## monoclinic sodium aluminum selenide NaAlSe2 (C2), +1.2% strain applied along the [010] axis
LDA results
theoretical Eg^dir: 2.566 eV